crystal, space group, case, method, surface energy [J/m2]
spinel ZnGa2O4, Fd-3m, (100) surface, r²SCAN, 1.4